DFT results

Compound  Space group  Case  Theory  Remark  Result
monoclinic PdNb2S2Se4  C2/m  isolated sheet, 1L  DFT-HSE06  doubtful  work function 5.43 eV
double perovskite MgLa2GeO6  -  substitutional indium impurity at the germanium site, 1 out of 4  DFT-HSE06  -  computed widest gap near the Fermi level 5.749 eV; computed gap between filled and empty levels 0.000 eV; net spin moment of the cell 1 μB; largest spin moment on one atom 0.084 μB
Ni4Au2Sn7  -  (001) slab, ≈8-Å-thick layer with the outermost Sn substituted by In, indices in the ordered crystal's lattice basis  OFR2  -  work function 4.48 eV
NiO2 (nickel dioxide)  -  substitutional sulfur impurity at the oxygen site in a sheet, 1 out of 24  optB88-vdW  doubtful  ionization potential 8.16 eV
Pt2MgGa2  Cm  -  HSE12s+SOC  -  density of states within about 0.4 eV of the Fermi level 0.294 states/eV per atom
tetragonal NbMo4  I4/m  substitutional tantalum impurity at the niobium site, 1 out of 5  DFT (LDA)  -  density of states within about 0.4 eV of the Fermi level 0.553 states/eV per atom
monoclinic In5S7  C2/m  neutral indium vacancy (site 3 of 3), 36-atom supercell  SOGGA  -  density of states within about 0.4 eV of the Fermi level 0.083 states/eV per atom
cubic TaGe  P2_13  (0 0 1) face, 5.1 Å thick film  DFT-r2SCAN  -  surface energy 1.91 J/m²
NbCo2  Fd-3m  Sc substituting for Nb, 1 in 8  HSEsol  doubtful  net spin moment of the cell 31.32 μB; largest spin moment on one atom 2.170 μB
Mg2SnGeN4  Pmn21  In substituting for Sn, 1 in 4  r2SCAN+rVV10  -  net spin moment of the cell 1 μB; largest spin moment on one atom 0.181 μB
monoclinic Sc2CrF8  C2/m  (1 1 0) face, 15.3 Å thick film  HISS  -  electron affinity 3.08 eV
tetragonal Nb6NiCu  I4/mmm  (1 0 0) face, 11.6 Å thick film  DFT-r2SCAN  -  density of states within about 0.2 eV of the Fermi level 1.061 states/eV per atom
trigonal Mg2Cd2S3Te  P3m1  (11-20) face, 4.2 Å thick film  sX-LDA  -  ionization potential 6.62 eV
tetragonal Y2PtIn  P4/mmm  (1 1 0) face, 7.5 Å thick film  DFT-PBEsol  -  computed band gap 0.00 eV
tetragonal RaAgSF  P4/nmm  -  DFT-r2SCAN  -  volume 22.4 Å³ per atom
monoclinic Ag6Zn6Sn  C2/m  -  HSE12  -  density of states within about 0.4 eV of the Fermi level 0.207 states/eV per atom